Computed values

When Au3AgLi4O4 (C2/m, No. 12) is calculated with DFT (r2SCAN), the electron band mass is 0.61 m_0.
We ran r²SCAN+rVV10 on W2STeSe2 (Cm, No. 8) and found that its hole effective mass (harmonic mean over directions) is 0.897 m_0, its largest normal-mode wavenumber at the simulation cell's Brillouin-zone center is 406.5 1/cm and its ΔH_mix relative to W2STe3 (P3m1) and W2SSe3 (P3m1) is 7.948 meV/atom.
When GePbSi3C4Sn (P1, No. 1) is calculated with DFT (PBEsol) (remark: doubtful), the static εr is 16.7.
We ran PET-OMat-S (machine-learned potential) on Hf2Nb2Cu (I4/mmm) and found that its bulk modulus B is 129 GPa.
We ran hybrid DFT (HSE06) on V2NbCN2 (Amm2, No. 38) and found that its electronic DOS in a window of about ±0.2 eV centered on the Fermi energy is 0.446 states/eV per atom.
We ran DFT (r2SCAN) on In2Rh (Fm-3m, No. 225) and found that its V/N is 21.0 Å³/atom.
We ran hybrid DFT (HSE06) on Al3Ir2Fe (P4/mmm, No. 123) and found that its lowest zone-centre optic mode frequency (negative when imaginary) is 101.6 1/cm.
When BiGa4As3 (P-43m, No. 215) is calculated with hybrid DFT (HSE06), the calculated electronic band gap is 0.32 eV.
When AlWS4 (C2/m, No. 12) is calculated with DFT (PBEsol), the formation energy is -0.72 eV per atom.
When Ag2PtPd (F222, No. 22) is calculated with DFT (r2SCAN), the electronic DOS in a window of about ±0.4 eV centered on the Fermi energy is 0.666 states/eV per atom, the largest normal-mode wavenumber at the simulation cell's Brillouin-zone center is 195.9 1/cm and the ΔH_mix relative to PdAg (I41/amd) and PtAg (I41/amd) is 0.193 meV/atom.
When Be2C3 (Pnnm) (+3.6% uniaxial strain along [010], other dimensions held) is calculated with DFT (PBEsol), the lowest zone-centre optic mode frequency (negative when imaginary) is 248.1 1/cm, the direction-averaged optical dielectric constant is 7.542 and the n∞ (orientational average) is 2.746.
When NiCu3 (Pm-3m) is calculated with MN15-L, the electronic DOS in a window of about ±0.2 eV centered on the Fermi energy is 0.473 states/eV per atom and the mean Fermi speed is 4.844 10⁵ m/s.
When Cs2PuCl6 (P-3m1) (+2.4% biaxial strain in the (11-20) plane, other dimensions held) is calculated with DFT (PBEsol) (remark: without LO-TO splitting), the highest-frequency Γ mode without LO–TO splitting is 285 1/cm.
We ran SevenNet-0 (machine-learned potential) on Cu2CoBr4 (I-42m) and found that its V/N is 26.1 Å³/atom.
We ran MACE-MPA-0 (machine-learned potential) on BeHgMg2Se4 (R3m) and found that its V/N is 25.4 Å³/atom.
We ran DFT (r2SCAN) on zinc-blende InP (F-43m) (+2.4% uniaxial strain along [110], other dimensions held) and found that its energy relative to the unstrained structure is 5.444 meV/atom and its longitudinal stress in uniaxial tension (+) or compression (−) is 2.767 GPa.
When Ca2SeTe (R-3m, No. 166) is calculated with rSCAN, the V/N is 29.3 Å³/atom.
We ran hybrid DFT (HSE06) on ZnBe3Se3Te (Pm, No. 6) and found that its calculated minimum direct energy gap is 2.839 eV.
We ran DFT-LDA on CrIr5 (Cmmm) and found that its magnetic moment is 0.13 μ_B/atom.
When Sc3InY2O6 (C2/m, No. 12) is calculated with DFT-LDA, the electronic DOS in a window of about ±0.4 eV centered on the Fermi energy is 0.339 states/eV per atom and the ΔH_mix relative to YScO2 (R-3m) and InScO2 (R-3m) is 27.73 meV/atom.
When Al2Ga2P3As (P3m1, No. 156) is calculated with DFT-LDA, the lowest zone-centre optic mode frequency (negative when imaginary) is 52.72 1/cm.
We ran hybrid DFT (HSE06) on Ru3Co3Ta2 (Fmmm, No. 69) and found that its longitudinal sound velocity vl (polycrystalline) is 6.007 km s⁻¹, its vt (polycrystal) is 3.297 km s⁻¹ and its ΘD (elastic) is 465.0 K.
We ran PBEsol+U on CuNdSi (P6_3/mmc, No. 194) and found that its magnetic moment is 1.04 μ_B/atom.
We ran DFT (PBEsol) on Zr3GeO8 (P-43m) (remark: without LO-TO splitting) and found that its highest-frequency Γ mode without LO–TO splitting is 727 1/cm.
When HfCd6O8 (Fm-3m, No. 225) is calculated with DFT (PBEsol) (remark: without LO-TO splitting), the highest-frequency Γ mode without LO–TO splitting is 582 1/cm.
When inverse spinel cadmium stannate (Imma, No. 74) is calculated with PET-OMat-S (machine-learned potential), the isotropic average of the lattice thermal conductivity tensor at 300 K is 7.317 W m⁻¹ K⁻¹ and the orientation-averaged phonon thermal conductivity at 300 K for isotopically pure material is 7.429 W m⁻¹ K⁻¹.
We ran DFT (PBEsol) on GaSiCN (P3m1, No. 156) (remark: without LO-TO splitting) and found that its highest-frequency Γ mode without LO–TO splitting is 777 1/cm.
We ran DFT (PBEsol) on Al5AsSb4 (Imm2) (at 0.5 GPa) and found that its V/N is 27.7 Å³/atom.
When NiRh2Ta (P4/mmm, No. 123) is calculated with PET-OMat-S (machine-learned potential), the stiffness matrix element C44 is 149.6 GPa, the Hill-averaged Poisson ratio is 0.290, the longitudinal sound velocity vl (polycrystalline) is 5.507 km s⁻¹, the vt (polycrystal) is 2.995 km s⁻¹ and the ΘD (elastic) is 412.7 K.
We ran SOGGA11 on LiBaTlSb2 (I-4m2) and found that its formation energy is -0.69 eV per atom.
When GaCd2CuTe4 (I-4, No. 82) is calculated with DFT-LDA, the electron band mass is 0.04 m_0.
We ran DFT (PBEsol) on Sn2CaAs (P4/mmm, No. 123) (fixed CaSn2Sb cell) (remark: without LO-TO splitting) and found that its highest-frequency Γ mode without LO–TO splitting is 168 1/cm.